Q: What does DFT-r2SCAN give for NaCl-type LiI?
A: The magnetic moment per atom is 0.00 μB per atom.

Q: What does DFT-r2SCAN give for Ta2Mn3Ru in P63/mmc?
A: The formation energy is -0.18 eV per atom.

Task: estimate the DFT-HSE06 result for ZrSi2O6 in C2/c.
Answer: calculated electronic band gap 6.87 eV

Q: What does DFT-r2SCAN give for the (101) surface of MoZnAl2 in I-4m2?
A: The surface energy is 2.25 J/m^2.

Q: What does DFT-PBEsol give for Heusler Ni2ZrIn in Fm-3m?
A: The crystal density is 8.88 g/cm³, the energy above the convex hull of competing phases is 0 meV/atom and the DOS at E_F is 0.84 per eV per atom.

Q: What does DFT-HSE06 give for beta-SnS?
A: The calculated electronic band gap is 0.56 eV.
Experimentally, SnS (α, herzenbergite) has a band gap of 1.1 eV (bulk).

Q: What does r²SCAN+rVV10 give for double perovskite Ca3TeO6?
A: The calculated electronic band gap is 4.38 eV.

Task: estimate the an optimally tuned hybrid (PBE-based) result for LiVMoO6 in Cm.
Answer: SR exact-exchange weight from optimal tuning 20.0 % and Wannier function spread (tuning orbital) 1.11 Å²

Q: What does DFT-r2SCAN give for Rh2Sn5 in C2/c?
A: The modulus of elasticity in shear is 39 GPa and the Young's modulus of elasticity is 103 GPa.

Q: What does DFT-r2SCAN give for La2GdO3 in Immm?
A: The crystal density is 8.26 g/cm³, the energy above the convex hull of competing phases is 67 meV/atom, the atomisation energy per atom is 6.42 eV per atom and the DOS at E_F is 0.49 per eV per atom.

Q: What does DFT-r2SCAN give for Mn7AuN2 in P4/mmm?
A: The crystal density is 7.91 g/cm³, the energy above the convex hull of competing phases is -8 meV/atom, the atomisation energy per atom is 3.97 eV per atom and the DOS at E_F is 0.28 per eV per atom.

Task: estimate the G0W0 with the Bethe-Salpeter equation (from r²SCAN) result for C14H12O3N4 in P21 (remark: estimated for the indirect exciton, with the direct one at 2.58 eV).
Answer: calculated optical energy gap from BSE on top of G0W0 2.44 eV

Task: estimate the PBEsol+DMFT at 600 K, paramagnetic result for laihunite (Fe3Si2O8) (remark: probably too wide).
Answer: DMFT band gap in the paramagnetic phase 4.42 eV

Task: estimate the DFT-HSE06 result for In2GeS in I-42d.
Answer: calculated electronic band gap 0.62 eV

Task: estimate the DFT-r2SCAN result for MnPt2Se6 in P-31m.
Answer: bulk modulus B_0 26 GPa

Q: What does DFT-r2SCAN give for the (210) surface plane of A15 Nb3Pt?
A: The workfunction is 4.10 eV.

Task: estimate the DFT-r2SCAN result for CuSCN in P63mc.
Answer: crystal density 2.98 g/cm³, energy above the convex hull of competing phases 286 meV/atom and atomisation energy per atom 4.68 eV per atom
When CuSCN (phase not stated) is measured, the density is 2843 kg/m³ (298 K).

Task: estimate the AFQMC on cohesion (with the RPA's size correction) result for hexagonal Y2O2S in P-3m1.
Answer: AFQMC cohesive energy 7.00 eV per atom and fraction of the cohesive energy due to electron correlation 28 %

Task: estimate the DFT-r2SCAN result for Fe4Pt in I4/mmm.
Answer: crystal density 10.96 g/cm³, energy above the convex hull of competing phases 33 meV/atom, atomisation energy per atom 5.01 eV per atom and DOS at E_F 0.65 per eV per atom

Task: estimate the r²SCAN+rVV10 result for the (013) surface plane of CON6 in Pnma.
Answer: surface energy 0.13 J/m^2

Task: estimate the DFT-r2SCAN result for the (0001) surface plane of Bi2SnSe4 in R-3m.
Answer: valence band maximum below the vacuum level 5.85 eV

Q: What does DFT-r2SCAN give for AgZnAl in P21/m?
A: The magnetic moment per atom is 0.00 μB per atom.

Task: estimate the GW (G0W0 from HSE06) result for Al2CS in R-3m.
Answer: calculated electronic band gap 4.12 eV

Q: What does DFT-r2SCAN give for SrIr4B4 in P42/n?
A: The volume per atom is 13.0 Å³/atom.